{"formula": "surface step Zr(C2H5)Br3* + H* → ZrBr3* + C2H6* on the Al-terminated (110) surface of D0_23 ZrAl3", "xc": "RPBE//rev-vdW-DF2", "remark": "this method puts whole depositions too far uphill", "reaction energy (each species adsorbed separately) [eV]": -0.29}
{"formula": "ferroelectric Pca2_1 ZrO2(001) film sandwiched between Cu(111) electrodes under short-circuit conditions", "case": "single-domain film of 8 cation layers, sharp interfaces, fcc Cu electrodes strained to the film lattice, P relative to cubic fluorite", "xc": "PBEsol on r2SCAN+rVV10 geometries", "remark": "the same calculation in r2SCAN+rVV10 missed its lab check; includes any change in the interface's bonding", "change in the electron barrier on polarization switching (pointing away from the electrode minus toward it) [eV]": -0.67}
{"formula": "H abstraction from CH3CH2OH* by Me-amd* yielding CH3CH2O* and HMe-amd* on the (0001) surface of cobalt", "case": "HMe-amd: N,N'-dimethylacetamidine, Me-amd: N,N'-dimethylacetamidinate", "xc": "rev-vdW-DF2", "remark": "this method missed its lab check", "activation barrier from the separately adsorbed reactants [eV]": 0.10}
{"formula": "the reaction HCOOH* → COOH* + H* on Ru(0001) precovered with 1.3 hfac per nm²", "case": "1.59 nm² cell, hfac: hexafluoroacetylacetonate", "xc": "harmonic transition-state theory on r2SCAN+rVV10//rev-vdW-DF2", "remark": "the same calculation in rev-vdW-DF2 missed its lab check on clean surfaces' barriers; any barrier to entering the layer is left out", "log10 of the reaction probability per collision from the gas (300 °C, if the layer doesn't block it)": 0.0}
{"formula": "o-hafnium(IV) oxide", "sg": "Pca2_1, orthorhombic", "case": "Si replacing Hf, M_tot = 0 μ_B at q = 0, M_tot = 1 μ_B at q = -1, metastable state at q = 0", "xc": "r²SCAN", "remark": "such values missed their lab check", "relaxation energy (charge 0, from the geometry of charge -1) [eV]": 1.98, "Huang Rhys factor (charge 0, from the geometry of charge -1)": 47, "effective phonon energy (charge 0, along the 0/-1 configuration coordinate) [meV]": 39, "effective phonon energy (charge -1, along the 0/-1 configuration coordinate) [meV]": 25, "emission width at 0 K (hole capture at charge -1) [eV]": 0.48}
{"formula": "the aqueous oxidation of the Si-Si bond of SiH3-SiH3 (a cluster model of silicon) by Cl2", "case": "3 further explicit waters, etchant at 1 mol/L, one-step oxidation", "xc": "ωB97M-V/SMD//B3LYP-D4", "remark": "this method missed its lab check", "electronic energy of the reactant complex relative to the separated reactants [kJ/mol]": -20.4, "electronic energy of the transition state relative to the separated reactants (Si-O forms, Si-Cl forms, Si-Si breaks, Cl-Cl breaks and 2 H transfers) [kJ/mol]": 48.9, "electronic energy of the product complex relative to the separated reactants [kJ/mol]": -420.1}
{"formula": "reaction ZrCp2Cl2* → Zr(cyclo[CCHCHCHCH])CpCl2* + H* on Si-terminated ZrSi2(021) (axes c < a < b)", "xc": "rev-vdW-DF2", "remark": "this method puts whole depositions too far uphill", "reaction energy (each species adsorbed separately) [eV]": -0.93}
{"formula": "amorphous 2:1:3 indium-gallium-zinc oxide", "case": "Ga atom (bonded to 5 O; to 4 O without the defect; 2.87 Å from the defect) at interstitial H (charge +1; as a hydroxyl; nearest metals Zn at 2.6 Å, Ga at 2.8 Å, In at 2.8 Å, In at 2.8 Å and Ga at 2.9 Å)", "xc": "r²SCAN", "remark": "not checked against measurements; a learned potential made the glass; includes a lasting rearrangement of the glass; without the cell's charged background, about 0.2 eV higher per unit of positive charge; with the core hole its sign may differ", "initial-state Ga 1s binding-energy shift (relative to its element's mean in the defect-free film) [eV]": -0.05, "initial-state Ga 1s binding-energy shift (relative to the same atom without the defect) [eV]": 0.06}
{"formula": "cubic titanium(IV) carbide", "sg": "Fm-3m, cubic", "case": "one P atom captured by the Ti monovacancy", "xc": "PBEsol on rescaled r2SCAN geometries", "remark": "not checked against measurements; the lowest interstitial has a host atom off its site, which may take a high barrier to reach; in the undisturbed crystal it would dissolve less, bind to vacancies more strongly and perhaps move faster; the lone vacancy reconstructs, with host C displaced off the lattice sites", "log10 of the vacancies per host atom needed to trap half of the P (100 °C)": -66.0, "log10 of the vacancies per host atom needed to trap half of the P (400 °C)": -36.3, "log10 of the vacancies per host atom needed to trap half of the P (800 °C)": -22.5}
{"formula": "4H-carborundum", "case": "Mg replacing Si complexed with Si on the C site, 4H polytype, charge +3, Cs symmetry, local vibrational mode: the 2nd highest of 4, mostly of atoms other than the defect's Si, in a phonon gap", "xc": "r²SCAN", "remark": "its lab check passed, but had no case like this", "harmonic wavenumber [cm-1]": 678, "harmonic wavenumber (¹³C in place of ¹²C at a C 1.97 Å from the defect's Si) [cm-1]": 667}
{"formula": "elemental silicon-I", "case": "substitutional Sn complexed with substitutional Zn, ground-state structure at each charge state q", "xc": "HSE", "remark": "the spin is unsure", "relaxation volume (charge 0) [Å³]": 13.0, "slope of the formation energy with tensile biaxial strain in the (001) plane (charge 0) [meV/%]": -100, "slope of the formation energy with tensile strain under uniaxial stress along [110] (charge 0, minimum over orientations) [meV/%]": -104, "slope of the formation energy with tensile strain under uniaxial stress along [110] (charge 0, maximum over orientations) [meV/%]": 10}
{"formula": "polar orthorhombic (Pca21) Hf0.5Zr0.5O2", "case": "(011) film at +1% biaxial strain, one quasi-random Hf16Zr16O64 cell, uniform polarization reversal with oxygen crossing the cation planes, through Pbcm", "xc": "GGA-PBEsol", "remark": "not checked against measurements", "switching barrier [meV per formula unit]": 153.1, "spontaneous polarization (half the charge switched along c) [μC/cm²]": 68.2}
{"formula": "Si3N4 (amorphous, surface NH2: 4.3 nm⁻², surface NH: 4.3 nm⁻²)", "case": "etch step (*N)SiF3 + H2O(g) → *NH + SiF3(OH)(g) (H2O breaking the last Si-N back bond; once the site has reacted with 2 HF), Si center with bond distances of 1.58, 1.58 and 1.58 Å to F and 1.67 Å to N before reaction, 1.67 Å bond cleaved, 1.16 nm² simulation cell", "xc": "RPBE//r2SCAN+rVV10", "remark": "not checked against measurements; its edge-sharing tetrahedra may be unusually reactive; one patch of a glass that a learned potential made; one site of one small amorphous model; the surface is metastable, as it has a lower form", "reaction energy (from the separated reactants to the separated products) [eV]": -0.16, "reaction energy (from the separated reactants to the adsorbed products, before desorption) [eV]": -0.46, "desorption energy of the gaseous product [eV]": 0.30}
{"formula": "c-boron nitride", "case": "Bi replacing B", "xc": "r2SCAN with HSE06 band edges", "remark": "not converged with the cell's size; an unsure finite-size correction", "zero phonon line (electron capture at charge +2) [eV]": 3.14, "relaxation energy (electron capture at charge +2) [eV]": 0.59, "mean phonon energy (electron capture at charge +2) [meV]": 134, "lower bound on the Huang Rhys factor (electron capture at charge +2)": 4.4, "classical barrier to nonradiative capture (electron capture at charge +2) [eV]": 2.75, "emission width at 300 K (electron capture at charge +2) [eV]": 0.67}
{"formula": "hafnium zirconate", "sg": "Pc, monoclinic", "case": "C replacing O complexed with La replacing Zr, chemically ordered alloy, most stable configuration at every charge state", "xc": "HSE", "remark": "the supercell may bias an open shell's anisotropy; its two charges lie on unlike sites or axes; not checked against measurements", "transition level above the valence band top at a hydrostatic volume change of -1.5% (0/-1) [eV]": 3.286, "transition level above the valence band top at a hydrostatic volume change of +1.5% (0/-1) [eV]": 3.263, "transition level above the valence band top at -2% biaxial strain in the (001) plane (0/-1) [eV]": 3.198, "transition level above the valence band top at -1% strain under uniaxial stress along [100] (0/-1) [eV]": 3.264}
{"formula": "c-diindium trioxide", "case": "Be replacing In, host In site symmetry: C2, defect charge: +3, relaxed Be position: off-site", "xc": "r²SCAN", "distance from Be to O (the nearest O among the neighbors of Be and of its starting site) [Å]": 1.59, "stretching force constant between Be and O (the nearest O among the neighbors of Be and of its starting site) [eV/Å²]": 7.7, "distance from Be to O (the 2nd nearest O among the neighbors of Be and of its starting site) [Å]": 1.63, "stretching force constant between Be and O (the 2nd nearest O among the neighbors of Be and of its starting site) [eV/Å²]": 5.3, "distance from Be to O (the 3rd nearest O among the neighbors of Be and of its starting site) [Å]": 1.63, "stretching force constant between Be and O (the 3rd nearest O among the neighbors of Be and of its starting site) [eV/Å²]": 5.8}
{"formula": "hydroxylated anatase TiO2 (001) facet with 4.7 singly coordinated OH groups per nm²", "case": "F atom (bonded to Ti of the surface; one of 2 alike) of reacted F2 (split into 2 × F (on Ti)), at a coverage of 0.78/nm²", "xc": "HSE06 ΔSCF on r2SCAN+rVV10 geometries", "remark": "not checked against measurements; the real surface's full reconstruction is left out; other products may be lower", "core-level F 1s binding-energy shift (relative to F bonded to F in gaseous F2) [eV]": -7.07}
{"formula": "reaction Mo((CH3)3CN)2Cl2* → Mo((CH3)3CN)Cl2* + (CH3)3CN* on Mo(110) precovered with 2.3 (CH3)3CN per nm²", "case": "lateral cell area: 1.75 nm²", "xc": "harmonic transition-state theory on optB88-vdW//rev-vdW-DF2", "remark": "the same calculation in rev-vdW-DF2 missed its lab check on clean surfaces' barriers; it may split as it lands; the barrier may be too high, as the path starts above the reactants' lowest state; may be too fast, as any rise to the separated fragments isn't counted", "log10 of the forward rate constant in s⁻¹ (200 °C)": -5.2, "log10 of the forward rate constant in s⁻¹ (300 °C)": -2.1, "log10 of the forward rate constant in s⁻¹ (400 °C)": 0.0}
{"formula": "polar Pca2₁ phase of HfO2 with 12.5 cat.% Al and compensating vacancies on 3.12% of O sites", "case": "(111) film, εxx = εyy = -2%, single SQS cell (Hf28Al4O62), lowest unconstrained switching pathway found, 32 f.u. switched", "xc": "r2SCAN+rVV10", "remark": "not checked against measurements; a more distorted form of the stress-free polar phase is lower; the path passes a structure below both polar states; the saddle is unconfirmed; its saddle is one of uniform reversal", "switching barrier [meV per formula unit]": 0.5}
{"formula": "the aqueous cleavage of the B-O bond of B(OH)F-OSi(OH)3 (a cluster model of borosilicate glass) by HF with HCl", "case": "3 further explicit waters, etchant at 1 mol/L, its parts already together, associative path", "xc": "ωB97M-V/SMD//B3LYP-D4", "remark": "this method missed its lab check; no saddle was found, so a constrained structure stands in for it", "Gibbs energy of the third transition state relative to the separated reactants (B-O breaks and H transfer, 25 °C) [kJ/mol]": 17.4}
{"formula": "cassiterite (tin(IV) oxide)", "case": "Au replacing Sn, charge 0, spin 1/2, about C2h symmetry, nucleus: Sn with 6 O at 2.02 to 2.07 Å, 3.75 Å from the atom with the most spin, mean of 2 alike", "xc": "HSE", "remark": "the isotropic part lacks core polarization", "principal ¹¹⁹Sn hyperfine value (smallest in size) [MHz]": 3.89, "principal ¹¹⁹Sn hyperfine value (middle in size) [MHz]": 20.3, "principal ¹¹⁹Sn hyperfine value (largest in size) [MHz]": 21.5}
{"formula": "amorphous 10:1:1 indium-gallium-zinc oxide", "case": "O atom (bonded to 3 In and 1 Ga; to 2 In and 1 Ga without the defect; 2.65 Å from the defect) at interstitial H (charge -1; as H on metal; nearest metals In at 1.9 Å, In at 2.2 Å, Ga at 2.9 Å, Zn at 2.9 Å and In at 3.1 Å)", "xc": "HSE06 on r2SCAN geometries", "remark": "such values missed their lab check; a learned potential made the glass; usually not the lowest form at this charge", "quadrupole coupling C_Q of ¹⁷O [MHz]": 2.77}
{"formula": "bilayer of GaSe-type Ga2SSe (S-Ga-Ga-Se from the bottom) in AbbA BccB stacking", "case": "stacking notation starts at the bottom, capitals mark anions", "xc": "rev-vdW-DF2 with spin-orbit coupling", "remark": "not checked against measurements", "valence band maximum relative to the vacuum above (at 0.17 of the way from Γ to K) [eV]": -5.623, "share of the valence band maximum on layer 1 from the bottom [%]": 65, "share of the valence band maximum on layer 2 from the bottom [%]": 35, "conduction band minimum relative to the vacuum above (at Γ) [eV]": -4.056, "share of the conduction band minimum on layer 1 from the bottom [%]": 24, "share of the conduction band minimum on layer 2 from the bottom [%]": 76}
{"formula": "β-Ga2O3", "sg": "C2/m", "case": "Mo on Ga's site, on the Ga site with 6 O neighbours at a mean 2.00 Å, net spin 2 μB at charge +1 and 3 μB at charge 0", "xc": "DD-r2SCAN", "remark": "such barriers missed their lab check, and real ones can be far lower", "classical capture barrier from the configuration-coordinate curves (electron capture at charge +1) [eV]": 0.17, "Marcus capture barrier (electron capture at charge +1) [eV]": 0.18}
{"formula": "zincblende aluminium arsenide", "case": "Cr replacing Al, charge state -1, 4 unpaired electrons, free-carrier scattering neglected, defect concentration 1 × 10²⁰ cm⁻³", "xc": "PBEsol (partly with r2SCAN force constants) + T-matrix and Boltzmann transport", "remark": "the same calculation in r2SCAN missed its lab check on dopants that give free carriers; the defect's scattering is probably a little low; leaves out scattering by the defect's spin or reorientation; from a small supercell, whose images affect the defect strongly; sensitive to a small gap between the defect's levels", "lattice thermal conductivity at 300 K (with only the defect's force-constant change) [W/(m K)]": 20.4}
{"formula": "hydroxylated α-Al2O3(0001) slab carrying 15.3 bridging OH groups per square nanometre", "case": "reaction O-H* + Si(NCO)4 → O-Si(NCO)3* + HNCO (first ligand exchange), lateral cell size 1.37 nm²", "xc": "r2SCAN+rVV10", "length of the new Si-O bond in the product [Å]": 1.59}
{"formula": "gaseous Se(NH2)(NHtBu)", "case": "name: amido(tert-butylamido)selenium", "xc": "binary-encounter-Bethe (BEB) theory on Hartree-Fock orbitals with an ωB97M-V threshold", "remark": "not checked against measurements", "total electron-impact ionization cross section at 10 eV [Å²]": 0.410, "total electron-impact ionization cross section at 12 eV [Å²]": 1.17, "total electron-impact ionization cross section at 15 eV [Å²]": 2.85, "total electron-impact ionization cross section at 20 eV [Å²]": 6.89, "total electron-impact ionization cross section at 30 eV [Å²]": 12.9, "total electron-impact ionization cross section at 50 eV [Å²]": 18.0}
{"formula": "GaSb", "sg": "F-43m", "case": "in tension along [111], other stresses relaxed", "xc": "HSE06 on r2SCAN geometries", "remark": "the same calculation in r2SCAN missed its lab check; in r2SCAN an instability sets in before the peak", "ideal tensile strength (estimated at r2SCAN's peak strain) [GPa]": 9.99}
{"formula": "amorphous InZnO_x (In/Zn = 2/1)", "case": "O atom (bonded to 3 In and 1 Zn; 1.65 Å from the defect) at interstitial H (charge -1; as a hydroxyl; nearest metals In at 2.4 Å, In at 2.5 Å, Zn at 2.6 Å, In at 2.7 Å and In at 2.8 Å)", "xc": "HSE06 on r2SCAN geometries", "remark": "such values missed their lab check; a learned potential made the glass; it may ionize in a larger cell; metals trap two of the electrons, and in HSE06 such forms are almost never as stable as charge +1; includes a lasting rearrangement of the glass", "quadrupole coupling C_Q of ¹⁷O [MHz]": -2.87}
{"formula": "the reaction CCHCH2CCCHCHC* → CCH2CHC* + CCHCHC* on Rh(211) precovered with 5.6 O per nm²", "case": "1.07 nm² cell", "xc": "harmonic transition-state theory on RPBE//rev-vdW-DF2", "remark": "the surface itself rearranges; the layer rearranges into a higher form than its reference, and a lower one may exist; the barrier may be too high, as the path starts above the reactants' lowest state; the saddle has no imaginary mode on a rigid slab; the search may have missed a lower arrangement of the layer", "log10 of the forward rate constant in s⁻¹ (200 °C)": -2.5, "log10 of the forward rate constant in s⁻¹ (300 °C)": 0.3, "log10 of the forward rate constant in s⁻¹ (400 °C)": 2.2}
{"formula": "α-cristobalite SiO2(101) with 4.9 single silanols per nm²", "case": "reaction O-AlMeCl* + N2O → O-AlCl(OMe)* + N2 (oxidant's insertion; following O-H* + AlMe2Cl → O-AlMeCl* + CH4; the grafted Al is bonded to one O and one OH of the surface), 1.63 nm² cell", "xc": "transition-state theory on r2SCAN+rVV10", "remark": "not checked against measurements", "log10 of the rate constant of crossing the barrier in s⁻¹ (from the adsorbed state, 300 °C)": -2.2, "log10 of the rate constant of crossing the barrier in s⁻¹ (from the adsorbed state, 400 °C)": 0.0}
{"formula": "cubic yttrium sesquioxide", "sg": "Ia-3, cubic", "case": "Sb replacing Y, charge +1, spin 1/2, on the Y site with 6 O at a mean 2.28 Å, about C3 symmetry, nucleus: Sb with 6 O at 2.12 to 2.22 Å, part of the defect and with the most spin", "xc": "DD-PBE0 on HSE06 geometries", "remark": "this charge is never the stable one; the isotropic part lacks core polarization", "isotropic ¹²¹Sb hyperfine coupling a [MHz]": 15799, "axial ¹²¹Sb hyperfine coupling b (A∥ = a + 2b) [MHz]": 22.5}